Calculated properties

[LDA] LaGeAs (I-4m2): density of states within about 0.2 eV of the Fermi level = 0.494 states/eV per atom
[WC] PbSi₃C₂Ge₂ (P3m1): density of states within about 0.2 eV of the Fermi level = 0.189 states/eV per atom
[LDA] 1T-MoS₂: density of states within about 0.2 eV of the Fermi level = 0.406 states/eV per atom, energy relative to the R3m structure = 275.2 meV/atom
[PBE] RbCuScN₂ (P-4m2), +3% uniaxial deformation along [100]: density of states within about 0.2 eV of the Fermi level = 0.524 states/eV per atom, spin polarisation near the Fermi level = 10.67 %, largest spin moment on one atom = 0.172 μB, energy relative to the unstrained cell = 1.853 meV/atom, uniaxial stress, positive in tension = 1.393 GPa
[revPBE] PbTl2GeTe2, sheet, +2.4% uniaxial strain along a shortest lattice vector (remark: doubtful): density of states within about 0.2 eV of the Fermi level = 0.057 states/eV per atom
[r2SCAN+rVV10] Cu₂CdPbO₄ (P4mm): density of states within about 0.2 eV of the Fermi level = 0.268 states/eV per atom
[PBEsol] HfTlAlBi₂ (P-4m2), -1.6% equibiaxial strain in (100): density of states within about 0.2 eV of the Fermi level = 0.678 states/eV per atom, energy relative to the unstrained cell = 3.187 meV/atom, mean in-plane stress, positive in tension = -1.066 GPa
[PBEsol] TiIrCo₂ (P4/mmm), +1% biaxial strain in (110), no Poisson relaxation: density of states within about 0.2 eV of the Fermi level = 1.117 states/eV per atom, mean Fermi velocity = 2.967 10⁵ m/s, energy relative to the unstrained cell = 4.240 meV/atom, mean in-plane stress, positive in tension = 6.074 GPa
[PBEsol] Cr₂ZrCN₂ (I4mm), -3.6% biaxial strain in (001), no Poisson relaxation: density of states within about 0.2 eV of the Fermi level = 0.512 states/eV per atom, spin polarisation near the Fermi level = 16.66 %, largest spin moment on one atom = 1.898 μB, energy relative to the unstrained cell = 61.51 meV/atom, mean in-plane stress, positive in tension = -30.23 GPa
[PBEsol] Ag₂In (P6₃/mmc), fixed Cu₂In cell: density of states within about 0.2 eV of the Fermi level = 0.161 states/eV per atom
[PBE+D3(BJ)] NaCl-type CdTe, -1.5% equibiaxial strain in (001): density of states within about 0.2 eV of the Fermi level = 0.424 states/eV per atom, mean Fermi velocity = 5.838 10⁵ m/s, energy relative to the unstrained cell = 4.782 meV/atom, mean in-plane stress, positive in tension = -1.932 GPa
[PBEsol] OsRhAl₂ (Fm-3m): density of states within about 0.2 eV of the Fermi level = 0.328 states/eV per atom, mean Fermi velocity = 7.789 10⁵ m/s, shear modulus (Hill average) = 129.2 GPa, Young's modulus (Hill average) = 326.4 GPa, elastic constant C11 = 392.1 GPa, elastic constant C12 = 148.7 GPa